{"formula": "Sn5S2Se2Te", "sg": "#160", "case": "under biaxial strain of +2.4% in the (10-10) plane, other dimensions fixed", "xc": "DFT-PBEsol", "remark": "without LO-TO splitting", "ω_max(Γ) [1/cm]": 201}
{"formula": "Au2Te2S", "sg": "#12", "xc": "DFT-r2SCAN", "remark": "without LO-TO splitting", "ω_max(Γ) [1/cm]": 332}